Simulation summary

Within r2SCAN+rVV10, CuGaTeSe [I212121, no. 24] is found to have a formation energy of -0.42 eV per atom. K2MnAlO4 [I-4, no. 82] was studied in r2SCAN+U, where its formation energy equals -2.34 eV per atom. Within r²SCAN, Sr7Ru12O36(O2)2 [P1] is found to have a formation energy of -1.61 eV per atom. Within r2SCAN+U+rVV10, TlFe(CO3)(TeO3) [P1] is found to have a formation energy of -1.32 eV per atom. Within r²SCAN, potassium beryllium fluoroborate [R32, no. 155] is found to have a formation energy of -3.04 eV per atom. Er3Ru2GaGe2 [Cmc21, no. 36] was studied in r²SCAN, where its formation energy equals -0.81 eV per atom. Within r²SCAN, Mg3BeGa8Te16 [P-4, no. 81] is found to have a formation energy of -0.55 eV per atom. K2SbOF5 [Cm] was studied in r2SCAN+rVV10, where its formation energy equals -2.68 eV per atom. Be2SnSiAs4 [Pc] was studied in r2SCAN+rVV10, where its formation energy equals -0.26 eV per atom. Bi7Te5 [P-3m1, no. 164] was studied in r2SCAN+rVV10, where its formation energy equals -0.16 eV per atom. Within r²SCAN, CaBe2Ge2-type HoIr2Si2 is found to have a formation energy of -1.15 eV per atom. LaBi5Se4S4 [R-3m, no. 166] was studied in r2SCAN+rVV10, where its formation energy equals -0.63 eV per atom. Within r²SCAN, ThSi2-type barium digermanide [I41/amd, no. 141] is found to have a formation energy of -0.58 eV per atom. Ni3Ga2Sn [P-6m2, no. 187] was studied in r²SCAN, where its formation energy equals -0.33 eV per atom. Ca3SiO4(O2) [Pnma, no. 62] (no spin) was studied in r2SCAN+rVV10, where its formation energy equals -3.00 eV per atom. Within r²SCAN, Zr3SnB5 [P-3m1, no. 164] is found to have a formation energy of -0.91 eV per atom. Within LDA, Au5Bi2Sb4 [P-3m1, no. 164] is found to have a formation energy of -0.05 eV per atom. Zr2NiAlSi3Te2 [C2221, no. 20] was studied in r²SCAN, where its formation energy equals -0.71 eV per atom. Within r²SCAN, RbHf2B6 [Pbcm, no. 57] is found to have a formation energy of -0.54 eV per atom. Within r2SCAN+U, Ba8Pd8O23 [P-1, no. 2] is found to have a formation energy of -1.74 eV per atom. La6Mg19Al4 [F-43m] was studied in r²SCAN, where its formation energy equals -0.17 eV per atom. Within r²SCAN, MgHfPd2Zn [C2/m] is found to have a formation energy of -0.60 eV per atom. Within r²SCAN, MgAl2GeN4 [P21, no. 4] is found to have a formation energy of -1.15 eV per atom. V4Pt2C3 [P-3m1, no. 164] was studied in r²SCAN, where its formation energy equals -0.57 eV per atom. Within r²SCAN, Sn3Ge(PO4)4 [P21, no. 4] is found to have a formation energy of -2.10 eV per atom. Within r²SCAN, ZnAl2ZrN4 [Pc, no. 7] is found to have a formation energy of -1.32 eV per atom. TiHg2 [P63/mmc, no. 194] was studied in r²SCAN, where its formation energy equals 0.04 eV per atom. SrCaHg2O4 [R-3m, no. 166] was studied in r²SCAN, where its formation energy equals -1.87 eV per atom. Within r2SCAN+rVV10, CsNaTl6Sr12O16 [P3m1, no. 156] is found to have a formation energy of -2.33 eV per atom. Li4CaLaSbTe2Se [P3m1, no. 156] was studied in r2SCAN+rVV10, where its formation energy equals -1.42 eV per atom. Within r2SCAN+rVV10, C15 KBi2 is found to have a formation energy of -0.36 eV per atom. CuSc2InS4 [P2/m, no. 10] was studied in r2SCAN+rVV10, where its formation energy equals -1.51 eV per atom.